{"formula": "MgCd2S3", "sg": "P63mc", "xc": "PBE", "B0 [GPa]": 54}
{"formula": "GaP", "sg": "P63mc", "case": "on the lattice of GaAs", "xc": "PET-MAD-S 1.6+D3(BJ) (machine-learned potential)", "B0 [GPa]": 49, "observed": "unstrained GaP (cubic, F-43m): bulk modulus = 89 GPa"}
{"formula": "LiNa₃Cl₄", "sg": "P-43m, cubic", "xc": "PBEsol", "B0 [GPa]": 19}
{"formula": "NbScO₄", "sg": "P2₁, monoclinic", "case": "keeping the YNbO₄ lattice", "xc": "PBEsol", "B0 [GPa]": 104}